{"compound": "cubic Hf-Fe-Cd compound HfFeCd4", "space_group": "F-43m", "method": "mBEEF", "remark": "not the ground state", "E_f [eV/atom]": 0.3}
{"compound": "tetragonal GaAl4N5 (gallium aluminum nitride)", "space_group": "I4/m", "method": "r2SCAN", "E_f [eV/atom]": -1.2}
{"compound": "tetragonal Zr3Pt4As4 (zirconium platinum arsenide)", "space_group": "I-42m", "method": "PBEsol", "E_f [eV/atom]": -0.8}
{"compound": "tetragonal CaSnSb2 (calcium tin antimonide)", "space_group": "I-42d", "method": "PBEsol+D3(BJ)", "remark": "doubtful: it includes the strain energy of another functional's geometry", "E_f [eV/atom]": -0.2}
{"compound": "tetragonal Au-Ag compound AuAg4", "space_group": "I4/mmm", "method": "PET-MAD-S 1.6 (machine-learned potential)", "E_f [eV/atom]": 0.0}
{"compound": "Li3La3Pd2PtSi3", "space_group": "Imm2", "method": "revTPSS", "remark": "doubtful: it includes the strain energy of another functional's geometry", "E_f [eV/atom]": -0.6}
{"compound": "monoclinic Ir-Sn compound IrSn2", "space_group": "C2/m", "method": "LDA", "remark": "doubtful: it includes the strain energy of another functional's geometry", "E_f [eV/atom]": -0.2}
{"compound": "trigonal Nb3Co2RuSi3 (niobium cobalt ruthenium silicide)", "space_group": "P3m1", "method": "SevenNet-l3i5 (machine-learned potential)", "E_f [eV/atom]": -0.3}